Calculated properties

Task: estimate the PBEsol on HSE06 geometries result for a Zn$_{Al}$ center in AlN (charge +1, spin 1, about Cs symmetry, nucleus: N with 4 Al at 1.88 to 1.91 Å, 2.98 Å from the atom with the most spin, mean of 3 alike).
Answer: isotropic hyperfine parameter A$_{iso}$ of ¹⁴N 0.58 MHz, axial part b of the ¹⁴N hyperfine interaction (A∥ = a$_{iso}$ + 2b) 1.32 MHz, e²Qq/h (¹⁴N) 0.31 MHz and spin density integrated over the atom's Voronoi cell 0.052 electrons

Q: What does detailed balance with unit sticking on rev-vdW-DF2 give for cyclic CH$_{2}$CHCHCH$_{2}$CHCHCHCH adsorbed on the Rh(100) surface (remark: this method missed its lab check on binding energies)?
A: The log10 k$_{des}$ (s⁻¹) at 200 °C is -20.9, the log10 k$_{des}$ (s⁻¹) at 300 °C is -13.9 and the log10 k$_{des}$ (s⁻¹) at 400 °C is -9.1.

Q: What does HSE06 give for the N$_{B}$-N$_{B}$ complex in h-BN (at the measured lattice, charge -1, spin 1/2, about C1 symmetry, nucleus: N with 1 N at 1.40 Å and 1 B at 1.41 Å, 2.21 Å from the atom with the most spin) (remark: a lower, rearranged state exists)?
A: The integrated p spin density inside the atomic PAW sphere is 0.154 electrons.

Task: estimate the HISS result for the Ba$_{Hf}$-F$_{O}$ complex in baddeleyite-type HfO$_{2}$ (on the O site with 3 Hf neighbours at a mean 2.08 Å, net spin 1 μB at charge -2 and 0 μB at charge -3) (remark: it has rearranged away from the named sites; one charge is never the lowest (negative U); such values missed their lab check).
Answer: vertical electron photoionization energy of the defect in charge state -3 1.21 eV

Q: What does transition-state theory with Eckart tunneling on r2SCAN-D4//ωB97X-D3(BJ) give for the gas-phase reaction Hf(CH3)2Cp2 + Si(NH2)4 → Hf(CH3)2(NH2)Cp + Si(NH2)3(cyclo[CHCHCHCHCH]) (second reactant: a molecular model of an amino group; surface modeled: silicon nitride) (remark: not checked against measurements; another of the model's groups binds in the highest saddle, which may lie too low; a lower saddle may exist)?
A: The log₁₀ of the rate coefficient in cm³ molecule⁻¹ s⁻¹ at 100 °C in the high-pressure limit is -34.9, the log₁₀ of the rate coefficient in cm³ molecule⁻¹ s⁻¹ at 200 °C in the high-pressure limit is -31.0, the log₁₀ of the rate coefficient in cm³ molecule⁻¹ s⁻¹ at 300 °C in the high-pressure limit is -28.5 and the log₁₀ of the rate coefficient in cm³ molecule⁻¹ s⁻¹ at 400 °C in the high-pressure limit is -26.7.

Task: estimate the r2SCAN+rVV10//rev-vdW-DF2 result for *SiH$_{2}$Br → *SiHBr + *H on Mo$_{5}$Si$_{3}$(110) (Si-terminated) (remark: not checked against measurements).
Answer: reaction energy for separately adsorbed reactants and products -0.08 eV

Task: estimate the PBEsol on HSE06 geometries result for a Ta$_{Ga}$ center in GaP (charge 0, spin 1, about Td symmetry, nucleus: Ta with 4 P at 2.42 to 2.43 Å, part of the defect and with the most spin) (remark: transition-metal guests' couplings missed their lab check; the orbital term is left out, and may be large; the isotropic part lacks core polarization).
Answer: ¹⁸¹Ta anisotropic hyperfine parameter b (A∥ = a + 2b) 0.00 MHz

Q: What does optB86b-vdW on r2SCAN geometries give for Ni on Ta's site in Ta4N5 (space group I4/m) (remark: not checked against measurements)?
A: The heat of solution of nickel (references: bulk Ni and bulk Ta) is 3.43 eV.

Task: estimate the PBE0-D3(BJ)/SMD//B3LYP-D4 result for the aqueous cleavage of the Si-O bond of the silicon oxynitride cluster model Si(NH$_{2}$)$_{3}$-OSiH$_{3}$ by OH⁻ with N(CH$_{3}$)$_{4}$⁺ (3 further explicit waters, etchant at 1 mol/L, its parts already together, associative path) (remark: this method missed its lab check).
Answer: Gibbs free energy of the reactant complex relative to the separated reactants at 25 °C 15.2 kJ/mol, Gibbs free energy difference ΔG at 25 °C of transition state 1 (Si-O formation accompanied by H transfer) with respect to the sum of the isolated reactants 58.7 kJ/mol, G(adduct intermediate) − G(separated reactants) at 25 °C 21.3 kJ/mol, Gibbs energy of the Si–O cleavage transition state (TS2) at 25 °C measured from the reactants at infinite separation 41.3 kJ/mol and relative free energy of the product complex (PC) at 25 °C, with the sum of the isolated reactants set to zero -14.2 kJ/mol

Task: estimate the r2SCAN+rVV10 result for a C atom (in C6H18HfN3; bonded to 3 H and N; one of 6 alike) of the adsorbed product of the step O-H* + Hf(NMe2)4 → O-Hf(NMe2)3* + HNMe2 on hydroxylated m-ZrO$_{2}$(001) at a bridging OH coverage of 7.5 nm⁻² (coverage 0.93 per nm²) (remark: the product may have lower forms).
Answer: minimum bond distance r$_{min}$(C–H) 1.09 angstrom, longest C–H bond length 1.10 angstrom, C–N bond length 1.45 angstrom and perpendicular height above the outermost heavy atom of the adsorbate-free substrate 3.9 angstrom

Task: estimate the r2SCAN result for an unsupported 1.12-nm-thick nanosheet with (101) faces, made of Al$_{2}$Cu (space group I4/mcm) (18 atomic layers, both faces Al-terminated and cut 0.34 Å above the next Cu layer, with 4.3 O atoms/nm² adsorbed in an ordered layer on the top face) (remark: this method missed its lab check on elements' work functions).
Answer: average work function of the top and bottom surfaces 4.76 eV

Task: estimate the HSE06 result for substrate-free 1L 2H-WSe$_{2}$ with one Ca adatom (remark: depends on the cell's size; such values missed their lab check).
Answer: E(0/-1) - E$_{VBM}$ 2.32 eV, E$_{CBM}$ - E(0/-1) -0.25 eV and Fermi-level position of the 0/-1 charge-state transition, with the vacuum level as zero -3.15 eV

Task: estimate the r2SCAN result for an O atom (bonded to 3 Ga; 1.68 Å from the defect) at interstitial H (charge -1; as a hydroxyl; nearest metals Ga at 2.2 Å, In at 2.6 Å, Ga at 2.8 Å, Ga at 2.8 Å and Ga at 3.1 Å) in amorphous indium-gallium oxide (1:5 In:Ga) (remark: not checked against measurements; a learned potential made the glass; metals trap two of the electrons, and in HSE06 such forms are almost never as stable as charge +1; includes a lasting rearrangement of the glass; without the cell's charged background, about 0.2 eV higher per unit of positive charge; with the core hole its sign may differ).
Answer: initial-state O 1s binding energy relative to the average for oxygen in the defect-free film -0.12 eV and O 1s BE shift (initial state only, same atom, defective minus pristine) 0.30 eV

Q: What does r2SCAN+rVV10 on rev-vdW-DF2 geometries give for an ordered monolayer of the phosphonic acid C6H6F9O3P (R-PO(OH)2 → RPO3H* + H*, R = 1H,1H,2H,2H-perfluorohexyl, H* on a surface anion) on pristine (110) surface of rutile SnO$_{2}$ (2.33 molecules per nm², 1 per cell) (remark: this kind of calculation missed its lab check; sensitive to the slab's thickness; such changes were mostly too negative; protons moved, so the layer isn't quite the equation's product)?
A: The coating-induced work function change Δφ from the vacuum level shift under flat-band conditions is -0.05 eV.

Task: estimate the HSE06 result for Y on Al's site next to Zn on Al's site in alpha-Al2O3 (space group R-3c) (charge +2, spin 3/2, about C1 symmetry, nucleus: O with 3 Al at 1.91 to 2.13 Å, with the most spin) (remark: the ground state is unsure).
Answer: integrated p spin density inside the atomic PAW sphere 0.606 electrons

Task: estimate the RPBE + defect scattering theory result for an added P atom in TiSi2 (space group Fddd) (having taken the site of one Si, which it pushed off, with a the shortest axis and c the longest) (remark: not checked against measurements; a host atom left its site as it relaxed; probably only metastable against splitting into two defects).
Answer: direction-averaged residual resistivity per atomic percent in the dilute limit 11.0 μΩ cm per at.%

Task: estimate the harmonic transition-state theory on optB88-vdW//rev-vdW-DF2 result for *CH$_{3}$N(CH)CH$_{2}$CN(CH)CH$_{3}$ → *CH$_{3}$N(C)CH$_{2}$CN(CH)CH$_{3}$ + *H over Co(0001) (remark: the same calculation in rev-vdW-DF2 missed its lab check on barriers; the program warned about an electronic state).
Answer: log10(k$_{f}$/s⁻¹) at 200 °C 12.6, log10(k$_{f}$/s⁻¹) at 300 °C 12.8, log10(k$_{f}$/s⁻¹) at 400 °C 13.0 and log10 of the reverse rate constant in s⁻¹ at 300 °C, per site at unit coverages 7.4

Q: What does rev-vdW-DF2//r2SCAN+rVV10 give for the reaction Cl(g) → Cl(surface) on initially bare Ir(100), after adsorbing 13.6 Cl per nm² (1.18 nm² cell) (remark: r2SCAN+rVV10 missed its lab check; a rebuilt layer, which a real surface needn't reach)?
A: The cumulative average reaction energy up to this coverage, starting from zero is -2.79 eV.

Task: estimate the r2SCAN molecular dynamics result for the recoil ejection of H from the surface of H-terminated Si(100)-(2×1) (one H per dimer atom) (kick 50° from the outward normal at a random open azimuth to the H atom, which has 1 H-Si bond to the surface and is outermost, 1.18 nm² cell at 0 K) (remark: this method missed its lab check on differences between elements' cohesive energies; a weaker kick sends it skimming sideways, and might free it in the end).
Answer: threshold recoil energy E$_{th}$ 4.59 eV and threshold recoil energy normalized to the frozen-atom removal energy 1.31

Task: estimate the r2SCAN result for the Cu-N pair (Cu on Ru's site and interstitial N) in Ru (space group P63/mmc) (96-site supercell, 4.46 Å apart, sharing 1 host neighbour, N beside 6 Ru).
Answer: minimum N-Ru distance 1.96 angstrom

Task: estimate the r2SCAN result for Al diffusion along the Σ7 (321)[-111] symmetric tilt grain boundary in bcc Mo (remark: this method missed its lab check).
Answer: segregation energy referenced to the solute's lowest-energy site in bulk Mo (negative values favor segregation) -0.40 eV

Q: What does RPBE//r2SCAN+rVV10 give for the reaction O-Mn(iPr-amd)* + H2O → O-Mn(OH)* + HiPr-amd (co-reactant's ligand exchange; following O-H* + Mn(iPr-amd)2 → O-Mn(iPr-amd)* + HiPr-amd; the grafted Mn is bonded to one O and one OH of the surface; iPr-amd = N,N'-diisopropylacetamidinato) on α-cristobalite SiO$_{2}$(101) terminated by 4.9 non-geminal single silanol groups per nm² (1.63 nm² cell) (remark: not checked against measurements)?
A: The adsorption energy of the reactant before it reacts (negative values mean binding) is -0.34 eV, the reaction energy with both reactants and products at infinite separation is -0.18 eV, the E(separated products, best site found) − E(separated reactants) is -0.26 eV, the reaction energy ΔE, separated reactants → adsorbed products (before desorption) is -0.71 eV and the E$_{des}$ (product) is 0.52 eV.

Task: estimate the PBEsol ΔSCF on r2SCAN+rVV10 geometries result for an I atom (bonded to H, and to Ti of the surface) of intact adsorbed HI on clean (100)-oriented TiN surface (coverage 0.86 per nm²) (remark: not checked against measurements; at best metastable, as a reacted form is lower).
Answer: I 3d5/2 BE shift (after adding the work function of the surface without adsorbates, reference: I attached to H in HI vapor) -3.45 eV

Task: estimate the PW6B95-D3(BJ)//ωB97X-D3(BJ) result for the reaction of Nb(NH$_{2}$)Cl$_{4}$ with NH$_{3}$ to form Nb(NH$_{2}$)$_{2}$Cl$_{3}$ and HCl in the gas phase (remark: the same calculation in ωB97M-V missed its lab check on transition metals' reaction enthalpies).
Answer: enthalpy of reaction at 298 K 49.8 kJ/mol